* interstitial H near the interface of amorphous HfO2 on amorphous Al2O3, 2.7 Å into the amorphous HfO2 from interface 1, bonded to 1 O at charge +1, bonded to 2 Hf at charge -1: DFT-HSE06 (remark: one site in one model; the H stays a proton, with its electrons on the stack's own atoms) net spin polarization N↑ − N↓ in charge state 0 1 μ_B, H–O bond length, the shortest bond of the H atom, in charge state 0 1.004 Å, partial charge of the hydrogen atom from intrinsic atomic orbitals, charge state 0 0.28 e, Hirshfeld spin moment of the Hf atom carrying the most spin, charge state 0 0.26 μ_B
* silanol-terminated SiO2 (α-cristobalite, (101) face) with 4.9 single ≡Si–OH sites per nm², C atom (in C4H10GaO3; bonded to 2 H, C and Ga) of the adsorbed product of the step O-GaEt2* + O3 → O-GaEt(OOOEt)* (earlier: GaEt3 binds at O-H and loses Et as C2H6), at a coverage of 0.61/nm²: r2SCAN ΔSCF on r2SCAN+rVV10 geometries (remark: not checked against measurements; the product may have lower forms) C 1s chemical shift relative to C bonded to 2 H, C and Ga in gas-phase Ga(C2H5)3 0.34 eV, ΔBE_initial(C 1s) vs C bonded to 2 H, C and Ga in gas-phase GaEt3 0.86 eV, final-state (screening) part of the C 1s shift (relative to C bonded to 2 H, C and Ga in gaseous GaEt3) -0.52 eV
* the reactant complex of the gas-phase protolysis Ti(CH3)Cl3 + (CH3)2NNH2 → Ti(CH3N(CH3)NH)(CH3)Cl2 + HCl, singlet: ωB97M-V//ωB97X-D3(BJ) (remark: not checked against measurements) enthalpy change from the free reactants at 298 K -64.9 kJ/mol
* hydroxylated anatase TiO2(001), with 4.7 terminal OH per nm², N atom (in C6H18N3Zr; bonded to 2 C and Zr) of the adsorbed product of the step O-H* + Zr(NMe2)4 → O-Zr(NMe2)3* + HNMe2, coverage 0.78 per nm²: PBEsol ΔSCF on r2SCAN+rVV10 geometries (remark: not checked against measurements; the real surface's full reconstruction is left out; the product may have lower forms) N 1s BE shift vs. N bonded to 2 C and Zr in TDMAZ vapor 0.16 eV
* rearranged amorphous Si3N4 with F and NH, one impact of a neutral 25 eV H atom, perpendicular incidence, path 1.77 Å from H lying 0.7 Å above the top and 1.30 Å from N lying at the top itself, slab temperature 0 K, depths referenced to the highest host atom, positive downward: r2SCAN molecular dynamics (remark: one trajectory, not a mean; a learned potential made the glass) projectile nearest-neighbour distance after 0.1 fs 2.83 Å, projectile nearest-neighbour distance after 1 fs 2.37 Å, projectile nearest-neighbour distance after 2 fs 2.01 Å, projectile nearest-neighbour distance after 2.9 fs 1.62 Å, projectile nearest-neighbour distance after 3.8 fs 1.36 Å, projectile nearest-neighbour distance after 4.8 fs 1.18 Å
* reaction IrCp(CO)2* → Ir(CO)2* + (Cp)* on Ir(111) precovered with 5.6 NH per nm², supercell area of 1.61 nm²: r2SCAN+rVV10//rev-vdW-DF2 (remark: the same calculation in rev-vdW-DF2 missed its lab check on clean surfaces' barriers; the layer rearranges into a lower form than its reference; the layer has a lower arrangement that the search missed; the barrier may be too high, as the path starts above the reactants' lowest state; counts from the reactant's rearranged layer; the top may be too high, as its layer is in a higher form than the reactant's; the search may have missed a lower arrangement of the layer; no saddle was found on the path) proposed-path barrier height above the adsorbed initial state 2.94 eV
* gas-phase dissociative electron attachment e⁻ + W(vtms)(CO)4 → W(vtms)(CO)3⁻ (rearranged) + CO, vtms: vinyltrimethylsilane: r2SCAN-D4//ωB97X-D3(BJ) (remark: not checked against measurements) minimum energy thermochemically required for the reaction at 0 K 0.07 eV
* a free-standing (001) film of 6 cation layers cut from monoclinic (P21/c) ZrO2, 2×1 cell, bare, doped with 1 Ba for Zr and 1 O vacancy per 54 Å² cell, dopants in the outermost cation layer: PBEsol on r2SCAN+rVV10 geometries (remark: not checked against measurements) solution energy per Ba, taking up rock-salt BaO and giving off monoclinic ZrO2 -1.463 eV per Ba, vacuum-level step change ΔΔE_vac (doped minus undoped, dopant side minus opposite side) -2.12 eV
* ferroelectric LiTaO3, Rh-on-Li substitution: DFT-HSE06 (remark: less sure for a partly filled d or f shell; the host's gap is unsure) transition level (4+/3+) above E_v 0.93 eV, transition level (4+/3+) below E_c 4.50 eV, triple donor level (3+/2+) above E_v 1.38 eV, triple donor level (3+/2+) below E_c 4.05 eV, transition level (0/2−) above E_v 4.63 eV, transition level (0/2−) below E_c 0.80 eV
* near-interfacial O_i defect in an a-HfO2/a-InGaZnO4 stack, 0.8 Å into the amorphous InGaZnO4 from interface 2, bonded to 1 Hf + 1 In + 1 O at charge +1, bonded to 1 Ga + 2 Hf at charge -2: HISS (remark: one site in one model; shallow levels aren't counted; includes a wider rearrangement of the stack) stable charge state q at E_F = E_V (amorphous InGaZnO4) 1 e, equilibrium defect charge in the n-type limit, E_F = E_C of amorphous InGaZnO4 -2 e
* Al2SiO5 (amorphous), reaction Al-O + NH3 → Al-NH2 + H-O of one molecule with one Al-O bond, no molecule present yet, one scissile bond of 1.7 Å chosen for a low-energy TS, Al to be attacked linked to 4 O, leaving-group O linked to 2 Al at 126° to that bond: r2SCAN+rVV10 (remark: a learned potential made the glass) net Bader charge of the aluminum atom under attack 2.48 e, q_Bader(leaving O) -1.62 e
* zircon (ZrSiO4), vacancy on the Zr sublattice, spin-1/2 center with charge -1 and roughly C1 symmetry: PBEsol on HSE06 geometries (remark: this charge is never the stable one; the state is in doubt) integrated spin density summed over all O sites 1.02 electrons, integrated spin density summed over all Si sites -0.01 electrons, integrated spin density summed over all Zr sites -0.01 electrons
* Al [Fm-3m], Ni diffusion by exchange with a vacancy, substitutional on the Al site, paired with V_Al: RPBE on r2SCAN geometries (remark: the same calculation in r2SCAN missed its lab check on differences between solutes) activation energy of diffusion with equilibrium vacancies 1.41 eV, E_a for diffusion at constant c_v 0.87 eV
* gas-phase oxidative addition Ir(EtCp)(CO) + CH3OH → IrH(CH3O)(EtCp)(CO): ωB97X-D3(BJ) activation entropy at 298 K and 1 bar relative to the separated reactants on the singlet surface -190.4 J/(mol K), zero-point energy of the singlet transition state relative to the separated reactants -4.0 kJ/mol
* Bi_i in amorphous Ru70Ta30, largest-void insertion with ionic relaxation, mean of the per-site values: PBEsol on r2SCAN geometries (remark: not checked against measurements; a learned potential made the glass) E_sol (ref. bulk Bi) 1.58 eV, E_sol at the saddle point of the easiest hop, referenced to bulk Bi 3.28 eV
* reaction of the F⁻ anion with SiF3–Ge(SiH3)3 (model compound for SiGe) that cleaves the Si–Ge linkage in water, plus 3 explicit H2O, etchant conc. 1 M, proceeding associatively: LC-ωPBE-D3(BJ)/SMD//B3LYP-D4 (remark: this method missed its lab check; rough, as its top isn't a saddle; ωB97M-V's barriers for Ge and SiGe are far above those from measured etch rates) ΔG‡(25 °C, largest rise from reactants or any earlier minimum) 40.4 kJ/mol, log₁₀(k_TST/s⁻¹) per bond (25 °C, [etchant] = 1 M) 5.7
* amorphous Ga-Zn-O with Ga:Zn = 1:5, O atom (neighbours Ga at 1.84 Å (which has 3 O), Zn at 1.98 Å (4 O), Zn at 2.01 Å (4 O), Zn at 2.26 Å (5 O); 2.86 Å from the defect) at an O vacancy (charge 0; the missing O was bonded to 2 Ga and 1 Zn; nearest metals Ga at 1.4 Å, Ga at 1.6 Å, Zn at 1.7 Å, Zn at 3.3 Å and Zn at 3.4 Å): r2SCAN with a full core hole (remark: such values missed their lab check; a learned potential made the glass) ΔE_onset (O K-edge XAS, relative to the same atom without the defect) -0.48 eV, O K-edge absorption centroid shift relative to the same atom without the defect -0.03 eV
* bare NiAl(110) surface, ordered monolayer of the alcohol C8H18O (R-OH → RO* + ½ H2, R = octyl), 4.33 molecules/nm², 1 per cell: rev-vdW-DF2 (remark: not checked against measurements) average reaction energy per adsorbate (uncoated surface and gas as reference, negative = favourable) -1.56 eV, reaction energy per unit area relative to the uncoated surface and gas-phase molecules (negative = favorable) -6.8 eV/nm², work function Φ of the uncoated substrate 4.91 eV
* w-AlN, complex formed by a vacancy on the N sublattice and a B-on-Al substitution, μ_tot(q = +2) = 1 μB, μ_tot(q = +1) = 0 μB: DD-r2SCAN double donor level (2+/+) above E_v 2.03 eV, double donor level (2+/+) below E_c 4.62 eV
* hydroxylated α-Al2O3(0001), with 15.3 bridging OH per nm², band of the O-H stretch of weakly hydrogen-bonded OH bonded to two Al (the lower in wavenumber of 2 such; one mode per cell) at the reacting site after the step O-SiMe3* + Al2Me6 → O-Al2Me5* + SiMe4 (earlier: SiMe3(NMe2) binds at O-H and loses NMe2 as HNMe2), 1.4 nm² cell: rev-vdW-DF2 (remark: such values missed their lab check in r2SCAN+rVV10; the product may have lower forms) harmonic frequency ω 3662 cm^-1
* splitting of SiH3N(CH3)2* into N(CH3)2* and SiH3* on the silicon-terminated (110) face of Mo3Si already carrying 16.3 adsorbed oxygen atoms per square nanometer, supercell area of 1.35 nm²: harmonic transition-state theory on r2SCAN+rVV10//rev-vdW-DF2 (remark: the same calculation in rev-vdW-DF2 missed its lab check on clean surfaces' barriers; the barrier may be too high, as the path starts above the reactants' lowest state; the surface itself rearranges; counts from the reactant's rearranged layer; the top may be too high, as its layer is in a higher form than the reactant's; the search may have missed a lower arrangement of the layer; may include a further rebuilding of the surface; any barrier to entering the layer is left out; may be too fast, as any rise to the separated fragments isn't counted) log10(s_r) at 300 °C, with s_r the reactive sticking coefficient without blocking by the layer -7.3
* F-terminated m-ZrO2(-111) (18.0 F nm⁻²), reaction Zr(acac)* + F* + Sn(acac)2(g) → Zr(acac)2* + SnF(acac)(g) at a top Zr atom (originally bonded to 6 F; already out on the surface, 6.4 Å from its lattice site), for a reconstructed variant of the surface, lateral cell area 1.33 nm²: rev-vdW-DF2//r2SCAN+rVV10 (remark: not checked against measurements; includes a rearrangement of the surface; the last uptake includes an O atom's return to its site; the surface has many rebuilt forms, and lower ones may exist; the surface is metastable, as it has a lower form) ligand uptake energy (negative = exothermic) -0.81 eV
* clean NiSi(010) (Pnma setting, b the shortest axis), surface Ni atom (bonded to 5 Si, and to Ti of the adsorbate; 0.1 Å below the adsorbate-free surface's top heavy atom) beside reacted TiBr4 (split into Br3Ti (on Ni and Si) and Br (on Si)), at a coverage of 0.89/nm²: RPBE ΔSCF on r2SCAN+rVV10 geometries (remark: its lab check passed, but had no case like this; the thin slab distorts; the surface is metastable, as it has a lower form; other products may be lower) Ni 2p3/2 core-level shift with respect to the substrate line -0.29 eV
* hydroxylated (-111) surface of monoclinic HfO2 with 2.3 terminal and 2.3 bridging OH groups per nm², C atom (bonded to 3 H and N; one of 4 alike) of intact adsorbed Mo(NtBu)2(NMe2)2, at a coverage of 0.57/nm²: HSE06 ΔSCF on r2SCAN+rVV10 geometries (remark: not checked against measurements) core-level C 1s binding-energy shift relative to C bonded to 3 H and N in gaseous Mo(NtBu)2(NMe2)2 -0.87 eV